Computed values

At the isotropic Eliashberg theory in r2SCAN level, NiSb3 [Im-3] shows a superconducting temperature by isotropic Eliashberg theory in r2SCAN of 0.4 K.
According to isotropic Eliashberg theory in r2SCAN, La₂RhBi₄ [P-4m2] has a superconducting temperature by isotropic Eliashberg theory in r2SCAN of 6.7 K.
According to isotropic Eliashberg theory in r2SCAN, Hf₃Tc₃BeGe₂ [P-62m] has a superconducting temperature by isotropic Eliashberg theory in r2SCAN of 0.7 K.
According to isotropic Eliashberg theory in r2SCAN, Mg₂AlB₆ [P6/mmm] has a superconducting temperature by isotropic Eliashberg theory in r2SCAN of 1.7 K.
According to isotropic Eliashberg theory in r2SCAN, NaCaCu₂P₂ [P-3m1] has a superconducting temperature by isotropic Eliashberg theory in r2SCAN of 0.0 K.
At the isotropic Eliashberg theory in r2SCAN level, SrNiN [P4₂/mmc] shows a superconducting temperature by isotropic Eliashberg theory in r2SCAN of 0.0 K.
According to isotropic Eliashberg theory in r2SCAN, LiCaPd₂H₆ [Fm-3m] has a superconducting temperature by isotropic Eliashberg theory in r2SCAN of 1.3 K.
According to isotropic Eliashberg theory in r2SCAN, C15 CaAl2 [Fd-3m] has a superconducting temperature by isotropic Eliashberg theory in r2SCAN of 0.0 K.
At the isotropic Eliashberg theory in r2SCAN level, TiRuRhIn [F-43m] shows a superconducting temperature by isotropic Eliashberg theory in r2SCAN of 0.0 K.
According to isotropic Eliashberg theory in r2SCAN, NaThRuH₆ [F-43m] has a superconducting temperature by isotropic Eliashberg theory in r2SCAN of 0.5 K.
According to isotropic Eliashberg theory in r2SCAN, YBeCl [P-3m1] has a superconducting temperature by isotropic Eliashberg theory in r2SCAN of 2.3 K.
According to isotropic Eliashberg theory in r2SCAN, RhCuBe₂ [Fm-3m] has a superconducting temperature by isotropic Eliashberg theory in r2SCAN of 0.0 K.
According to isotropic Eliashberg theory in r2SCAN, Ra3Au2 [R-3m] has a superconducting temperature by isotropic Eliashberg theory in r2SCAN of 0.0 K.
According to isotropic Eliashberg theory in r2SCAN, Li2ZrHgCd2 [P4/mmm] has a superconducting temperature by isotropic Eliashberg theory in r2SCAN of 0.7 K.
At the isotropic Eliashberg theory in r2SCAN level, YCH [C2/m] shows a superconducting temperature by isotropic Eliashberg theory in r2SCAN of 1.6 K.
According to isotropic Eliashberg theory in r2SCAN, YRhSi₃ [I4mm] has a superconducting temperature by isotropic Eliashberg theory in r2SCAN of 1.4 K.
According to isotropic Eliashberg theory in r2SCAN, Zr2Nb3Se [P4/nmm] has a superconducting temperature by isotropic Eliashberg theory in r2SCAN of 12.0 K.
According to isotropic Eliashberg theory in r2SCAN, MgAl2B4 [Immm] has a superconducting temperature by isotropic Eliashberg theory in r2SCAN of 0.0 K.
At the isotropic Eliashberg theory in r2SCAN level, Tl₂PdTe₃ [P-3m1] shows a superconducting temperature by isotropic Eliashberg theory in r2SCAN of 2.4 K.
At the isotropic Eliashberg theory in r2SCAN level, Zr₄Ni₃CuPb₄ [P-43m] shows a superconducting temperature by isotropic Eliashberg theory in r2SCAN of 0.0 K.